Formula, Symmetry, Method, Remark, ΔE_mix vs. Fm-3m HfC and Fm-3m HfB [meV per atom]
Hf8B5C3, I4/mmm, DFT (r2SCAN), doubtful, 23.70